Simulation summary

compound; symmetry; system; method; remark; result
RhCo; P3m1, no. 156; ordered P3m1 structure with 38% unlike-atom pairs; WC; -; "N(E) within ~0.4 eV of EF 1.317 states/eV per atom; spin polarization near EF -15.85 %; largest atomic spin magnetic moment 1.817 μB"
W3TiS7Se; P3m1, no. 156; -; DFT (LDA); -; N(E) within ~0.4 eV of EF 0.160 states/eV per atom
FeNiO2; C2/m, no. 12; +1% [010] uniaxial strain, lateral dimensions fixed; DFT (LDA); doubtful: the average over energy may be far from the value at the Fermi level itself, and can even change the other way; N(E) within ~0.4 eV of EF 0.815 states/eV per atom
NbW3S3Se5; Cm; -1% uniaxial strain along [001]; PBE+D3(BJ); doubtful; N(E) within ~0.4 eV of EF 0.270 states/eV per atom
W3MoTe8; Pm, no. 6; at a pressure of 1.5 GPa; PBE+D3(BJ); -; N(E) within ~0.4 eV of EF 0.313 states/eV per atom
simple cubic Bi; -; -; DFT-PBE; doubtful; "N(E) within ~0.4 eV of EF 0.638 states/eV per atom; energy per atom referenced to the R-3m structure 53.04 meV/atom"
NbSi7C8; P3m1, no. 156; -; DFT (LDA); -; N(E) within ~0.4 eV of EF 0.132 states/eV per atom
Sb; P4/mmm, no. 123; -; DFT-PBEsol; -; "N(E) within ~0.4 eV of EF 0.513 states/eV per atom; energy per atom referenced to the I41/amd structure -64.75 meV/atom"
WMo3Se3Te5; Pm, no. 6; +3% (001) biaxial strain, out-of-plane dimension fixed; PBE+D3(BJ); -; "N(E) within ~0.4 eV of EF 0.355 states/eV per atom; strain energy Es 23.37 meV/atom; average in-plane stress (tensile positive) 5.268 GPa"
rutile MoO2; P42/mnm; -; DFT-PBE; -; N(E) within ~0.4 eV of EF 0.371 states/eV per atom
In3Al3N5P; P3m1; on the lattice of Ga3Al3N5P; DFT-r2SCAN; -; N(E) within ~0.4 eV of EF 0.081 states/eV per atom
NbWO4; P2_1/c, no. 14; at a pressure of 4 GPa; vdW-DF-cx; -; N(E) within ~0.4 eV of EF 0.911 states/eV per atom
Fe13Sn3; Pm-3m, no. 221; -; WC; -; "N(E) within ~0.4 eV of EF 0.843 states/eV per atom; spin polarization near EF -28.93 %; largest atomic spin magnetic moment 2.641 μB"
TaGe2; Pnma, no. 62; -; DFT (LDA); -; N(E) within ~0.4 eV of EF 0.469 states/eV per atom
Ta2NbWO8; C2/m, no. 12; -1.2% equibiaxial strain in (001); DFT-PBE; -; "N(E) within ~0.4 eV of EF 0.434 states/eV per atom; strain energy Es 3.124 meV/atom; average in-plane stress (tensile positive) -3.482 GPa"
W2GeSi3; I4_1md, no. 109; +2% [001] uniaxial strain, lateral dimensions fixed; DFT (LDA); -; "N(E) within ~0.4 eV of EF 0.182 states/eV per atom; strain energy Es 8.238 meV/atom; applied uniaxial stress (σ > 0 for tension) 9.462 GPa"